First-principles data

crystal, system, theory, remark, result
"amorphous SiO2 of ordinary density, built by bond switching", one CO2 molecule, r²SCAN+rVV10, not checked against measurements; the glass is a bond-switching model, "gas permeation barrier, taken as the maximum insertion energy along the easiest path through the glass with respect to the free gas (median of 5 supercells) 0.54 eV; E_perm incl. ZPE (top of easiest path through the glass vs. free gas, median of 5 cells) 0.59 eV; energy barrier for diffusion along the easiest path through the glass (highest point minus lowest-energy site, median of 5 supercells) 1.11 eV; diffusion barrier including zero-point energy, from the lowest-energy site to the top of the easiest path through the glass (median over 5 cells) 1.13 eV"
Si30C10O55H30 supercell representing OSG (SiCOH) with 1 terminal methyl per 3 Si, "one Ne atom, at one cell's bottleneck, centred 2.1 Å from the nearest atom of the undisturbed glass, closest contact Ne to H 2.25 Å", rev-vdW-DF2 on r²SCAN+rVV10 geometries, not checked against measurements; the glass is a bond-switching model, "bottleneck energy of the easiest permeation path through the glass, relative to the permeant in vacuum 0.21 eV; migration barrier from the lowest-energy site to the highest saddle point on the most favorable path through the glass 0.31 eV"
Si27C18O45H54 model of porous organosilicate glass (SiCOH) with two methyls for every three silicon atoms, "one N2 molecule, at one cell's bottleneck, centred 2.82 Å from the nearest atom of the undisturbed glass, closest contact N to H 2.87 Å", r²SCAN on r²SCAN+rVV10 geometries, "not checked against measurements; the glass is a bond-switching model; a lower path may be missing; the top is approximate, as no saddle converged", "bottleneck energy of the easiest permeation path through the glass, relative to the permeant in vacuum -0.02 eV; migration barrier from the lowest-energy site to the highest saddle point on the most favorable path through the glass 0.02 eV"
amorphous Si4O5N2, "one triplet O2 molecule, at one cell's bottleneck, in a ring of 6 Si, 1 N and 5 O atoms, centred 2.01 Å from the nearest atom of the undisturbed glass, closest contact O to O 2.48 Å", rev-vdW-DF2 on r²SCAN+rVV10 geometries, not checked against measurements; a learned potential made the glass; the search can miss sites where the gas takes an electron or reacts, "bottleneck energy of the easiest permeation path through the glass, relative to the permeant in vacuum 1.31 eV; migration barrier from the lowest-energy site to the highest saddle point on the most favorable path through the glass 1.56 eV"